Within PBEsol, a (100)-oriented surface of HfPd$_{4}$In$_{3}$ in I4/mmm (6.9-Å-thick slab) is found to have a density of states N(E) averaged over approximately E$_{F}$ ± 0.2 eV of 0.447 states/eV per atom.
Within vdW-DF3-opt1, a (010)-oriented surface of CoAl$_{2}$Si$_{2}$ in C2/m (7.3-Å-thick slab) is found to have a density of states N(E) averaged over approximately E$_{F}$ ± 0.2 eV of 0.325 states/eV per atom.
A slab model of the (100) surface of Pd$_{4}$AgSn (about 8 Å thick, orientation given in the ordered crystal's axes, with nickel in place of the outermost palladium) was studied in HSE06, where its density of states N(E) averaged over approximately E$_{F}$ ± 0.2 eV equals 0.239 states/eV per atom, its spin polarization near E$_{F}$ equals 17.40 % and its maximum local spin moment equals 0.940 Bohr magnetons.
Within HSE06, a (100)-oriented surface of Ba$_{4}$GaO in Pmn2$_{1}$ (10.6-Å-thick slab) is found to have a density of states N(E) averaged over approximately E$_{F}$ ± 0.2 eV of 0.453 states/eV per atom.
Hf2MoPd in Fm-3m was studied in WC, where its density of states N(E) averaged over approximately E$_{F}$ ± 0.2 eV equals 0.418 states/eV per atom and its mean Fermi velocity ⟨v$_{F}$⟩ equals 4.356 10⁵ m/s.
Within PBEsol, a slab model of the (110) surface of Au$_{8}$Ag (t$_{film}$ ≈ 12 Å, surface ∥ parent {100}_cubic) is found to have a density of states N(E) averaged over approximately E$_{F}$ ± 0.2 eV of 0.323 states/eV per atom.
Within HSE06, a (110)-oriented surface of Sc$_{5}$ZrRh$_{4}$ in P4/mmm (6.8-Å-thick slab) (remark: doubtful) is found to have a density of states N(E) averaged over approximately E$_{F}$ ± 0.2 eV of 0.584 states/eV per atom.
A (110) film of Ba3Zn2Ge4 (about 8 Å thick (on the ordered crystal's own axes)) was studied in r2SCAN, where its density of states N(E) averaged over approximately E$_{F}$ ± 0.2 eV equals 0.474 states/eV per atom.
A (001)-oriented surface of Ta$_{6}$RhPt$_{5}$ in Immm (5.9-Å-thick slab) was studied in SCAN+rVV10, where its density of states N(E) averaged over approximately E$_{F}$ ± 0.2 eV equals 0.704 states/eV per atom.
Within PBEsol, a (110)-oriented surface of Ti$_{4}$Ga$_{5}$Sn in P4/m (13.4-Å-thick slab) is found to have a density of states N(E) averaged over approximately E$_{F}$ ± 0.2 eV of 0.799 states/eV per atom.
Within rev-vdW-DF2, a 2D slab of TaPtSe$_{5}$ in Cmcm (2L) is found to have a density of states N(E) averaged over approximately E$_{F}$ ± 0.2 eV of 0.258 states/eV per atom.
Within HSE06, the (100) surface of Ru2CuO6 in P42/mnm (4.5 Å film) is found to have a density of states N(E) averaged over approximately E$_{F}$ ± 0.2 eV of 0.499 states/eV per atom.